[AMSET without the carriers' screening of phonons (r2SCAN's bands fitted to HSE06's, with spin-orbit coupling)] monoclinic TlCu3S2 [C2/m, no. 12]: polar optical phonon (POP) fraction of intrinsic hole scattering at 900 K = 98 %, p-type power factor anisotropy at 900 K (AMSET, best-axis peak over worst-axis value at the same doping) = 18.0, maximum p-type power factor along the best axis at 900 K from AMSET = 14.6 μW/(cm K²), electrical conductivity σ computed with AMSET for 10¹⁹ cm⁻³ hole doping at 900 K = 5 S/cm, hole mobility at p = 10¹⁹ cm⁻³ and 900 K (AMSET) = 3 cm²/Vs
[AMSET without the carriers' screening of phonons (r2SCAN's bands fitted to HSE06's, with spin-orbit coupling)] La3Au3BiSb3 [C2]: polar optical phonon (POP) fraction of intrinsic hole scattering at 900 K = 95 %, p-type power factor anisotropy at 900 K (AMSET, best-axis peak over worst-axis value at the same doping) = 1.0, maximum p-type power factor along the best axis at 900 K from AMSET = 32.7 μW/(cm K²), electrical conductivity σ computed with AMSET for 10¹⁹ cm⁻³ hole doping at 900 K = 36 S/cm, hole mobility at p = 10¹⁹ cm⁻³ and 900 K (AMSET) = 17 cm²/Vs
[AMSET without the carriers' screening of phonons (r2SCAN's bands fitted to HSE06's, with spin-orbit coupling)] monoclinic Ag3AuIn2Ga2Te8 [P2, no. 3]: polar optical phonon (POP) fraction of intrinsic hole scattering at 900 K = 90 %, p-type power factor anisotropy at 900 K (AMSET, best-axis peak over worst-axis value at the same doping) = 2.1, maximum p-type power factor along the best axis at 900 K from AMSET = 19.7 μW/(cm K²), electrical conductivity σ computed with AMSET for 10¹⁹ cm⁻³ hole doping at 900 K = 41 S/cm, hole mobility at p = 10¹⁹ cm⁻³ and 900 K (AMSET) = 25 cm²/Vs
[AMSET without the carriers' screening of phonons (r2SCAN's bands fitted to HSE06's, with spin-orbit coupling)] GaAl3As4 [P-43m]: polar optical phonon (POP) fraction of intrinsic hole scattering at 900 K = 85 %, p-type power factor anisotropy at 900 K (AMSET, best-axis peak over worst-axis value at the same doping) = 1.0, maximum p-type power factor along the best axis at 900 K from AMSET = 49.7 μW/(cm K²), electrical conductivity σ computed with AMSET for 10¹⁹ cm⁻³ hole doping at 900 K = 44 S/cm, hole mobility at p = 10¹⁹ cm⁻³ and 900 K (AMSET) = 27 cm²/Vs
[AMSET without the carriers' screening of phonons (r2SCAN's bands fitted to HSE06's, with spin-orbit coupling)] 6H-SiC [P6_3mc, no. 186]: polar optical phonon (POP) fraction of intrinsic hole scattering at 900 K = 86 %, p-type power factor anisotropy at 900 K (AMSET, best-axis peak over worst-axis value at the same doping) = 2.5, maximum p-type power factor along the best axis at 900 K from AMSET = 30.2 μW/(cm K²), electrical conductivity σ computed with AMSET for 10¹⁹ cm⁻³ hole doping at 900 K = 18 S/cm, hole mobility at p = 10¹⁹ cm⁻³ and 900 K (AMSET) = 11 cm²/Vs